1. β-Si3N4, vanadium substitutional on Si, charge 0, spin 1/2, about Cs symmetry, nucleus: V with 4 N at 1.84 to 1.87 Å, part of the defect and with the most spin: hybrid DFT (HSE06) (remark: transition-metal guests' couplings missed their lab check; the orbital term is left out, and may be large) vanadium-51 axial hyperfine parameter b (with A∥ = a + 2b) 98.8 MHz